Simulation summary

Calculations on Ti2Ni3As4 in P-3m1 with r2SCAN+rVV10 (remark: the magnetic order is undecided) yield a net magnetic moment μ of 0.01 μB/atom.

Calculations on Ca2VO4 in Cmce (double counting: following, bands: r2scan, kelvin: 600) with r2SCAN+DMFT at 600 K yield a magnetic-ion contribution to the states at the poorer edge of that gap of 0.00 %.